{"formula": "BaPt2Au", "sg": "R-3m", "xc": "DFT-r2SCAN", "ΔH_f [eV atom⁻¹]": -0.64}
{"formula": "KMgI2Cl", "sg": "#11", "xc": "r2SCAN+rVV10", "electric field gradient (EFG) V_zz at potassium nuclei [×10²¹ V/m²]": 1.46, "EFG asymmetry parameter η at the K site": 0.68, "magnitude of C_Q(K) [MHz]": 2.12, "highest K NQR frequency [MHz]": 1.14, "electric field gradient (EFG) V_zz at magnesium nuclei [×10²¹ V/m²]": -1.12, "EFG asymmetry parameter η at the Mg site": 0.27}
{"formula": "AgSc(CO3)2", "sg": "#15", "xc": "DFT-r2SCAN", "electron effective mass in a direction tilted 3 degrees from the a axis [m_e]": 1.2, "conduction-band effective mass along b [m_e]": 1.4, "electron effective mass m_e* at 3° from the (001) normal [m_e]": 6.1}
{"formula": "TmRu2Si2", "sg": "#139", "xc": "DFT-r2SCAN", "shortest Ru–Si distance [Å]": 2.36, "shortest Tm–Ru distance [Å]": 3.14}